Calculated properties

compound & space group & system & method & result \\
\hline
CoRa$_{2}$F$_{6}$ & I4/mmm & - & r²SCAN linear response, mean field & mean-field Néel temperature T_N from linear-response theory 191 K \\
FeThSi & I4$_{1}$md & transition: Néel & PBE linear response, mean field & mean-field Néel temperature T_N from linear-response theory 163 K \\
ZnMnBaP$_{2}$ & I-4m2 & - & r²SCAN linear response, mean field & mean-field Néel temperature T_N from linear-response theory 745 K \\
Fe$_{2}$CaS$_{4}$ & C2/c & transition: Néel & r²SCAN linear response, mean field & mean-field Néel temperature T_N from linear-response theory 1701 K \\
MnTe & P4/nmm & transition: Néel & r²SCAN linear response, mean field & mean-field Néel temperature T_N from linear-response theory 1027 K \\
MnTh$_{2}$As$_{2}$O$_{2}$ & P-4m2 & - & r²SCAN linear response, mean field & mean-field Néel temperature T_N from linear-response theory 431 K \\
FeRbO$_{2}$ & Ima2 & - & r²SCAN linear response, mean field & mean-field Néel temperature T_N from linear-response theory 1613 K \\
FeBiPbSe$_{4}$ & Imm2 & - & r²SCAN linear response, mean field & mean-field Néel temperature T_N from linear-response theory 1063 K \\
ReHfBa$_{2}$O$_{6}$ & P4/mmm & transition: Néel & r²SCAN linear response, mean field & mean-field Néel temperature T_N from linear-response theory 1213 K \\
MnCsCl$_{4}$ & P4/mbm & transition: Néel & r²SCAN linear response, mean field & mean-field Néel temperature T_N from linear-response theory 512 K \\
Co2O(PO4) & C2/c & transition: Néel & r²SCAN linear response, mean field & mean-field Néel temperature T_N from linear-response theory 785 K \\
Rb2CoPdF6 & P4/mmm & - & r²SCAN linear response, mean field & mean-field Néel temperature T_N from linear-response theory 645 K \\
Mn$_{2}$AgBS$_{4}$ & Pmn2$_{1}$ & transition: Néel & r²SCAN linear response & mean-field Néel temperature T_N from linear-response theory 384 K; linear-response Curie–Weiss temperature Θ$_{CW}$ -445 K; energy width of the spin-wave dispersion from a linear-response (LR) calculation 41 meV; magnon velocity from linear response 20.2 km/s \\
FeNaS$_{2}$ & I-42d & - & r²SCAN linear response, mean field & mean-field Néel temperature T_N from linear-response theory 1559 K \\
PdFeKF$_{6}$ & Pmma & - & r²SCAN linear response, mean field & mean-field Néel temperature T_N from linear-response theory 917 K \\
FeCaSi & P4/nmm & transition: Néel & r²SCAN linear response, mean field & mean-field Néel temperature T_N from linear-response theory 512 K \\
CsFeO2 & I-42d & transition: Néel & r²SCAN linear response, mean field & mean-field Néel temperature T_N from linear-response theory 1626 K \\
NiCsF$_{4}$ & P4/mmm & transition: Néel & r²SCAN linear response, mean field & mean-field Néel temperature T_N from linear-response theory 110 K \\
CoF3 & Cmmm & - & r²SCAN linear response, mean field & mean-field Néel temperature T_N from linear-response theory 792 K \\
RaReO3 & Pm-3m & - & r²SCAN linear response, mean field & mean-field Néel temperature T_N from linear-response theory 1419 K \\
Fe$_{2}$CaO$_{2}$Se$_{2}$ & P2$_{1}$/c & transition: Néel & r²SCAN linear response, mean field & mean-field Néel temperature T_N from linear-response theory 1558 K \\
Fe$_{4}$KAsTe$_{3}$ & Amm2 & - & r²SCAN linear response, mean field & mean-field Néel temperature T_N from linear-response theory 1576 K \\
Pd$_{2}$KF$_{6}$ & R-3 & transition: Néel & r²SCAN linear response & mean-field Néel temperature T_N from linear-response theory 816 K; linear-response Curie–Weiss temperature Θ$_{CW}$ -688 K; energy width of the spin-wave dispersion from a linear-response (LR) calculation 400 meV; magnon velocity from linear response 45.6 km/s \\
MnYCaGe$_{2}$ & Cmcm & transition: Néel & PBE linear response, mean field & mean-field Néel temperature T_N from linear-response theory 660 K \\